When the elementary step cyclo[CH₂CH₂CHCHCH]* → CpH* + H* over Ir(100) is calculated with RPBE//rev-vdW-DF2 (remark: not checked against measurements), the reaction energy relative to isolated adsorbed species, without coadsorbate interactions is -0.69 eV.